First-principles data

r2SCAN+U predicts that a (100)-oriented surface of cubic MnRh₂O₄ in Fd3̄m (top layer a half-occupied layer of Mn, then 2 O, from the bulk band edges) has an E_vac − E_VBM of 4.60 eV.
r2SCAN+rVV10 gives a (011)-oriented surface of triclinic stannous sulfate in P1̄ (top layer Sn, then 2 O, from the bulk band edges) an E_vac − E_VBM of 5.15 eV.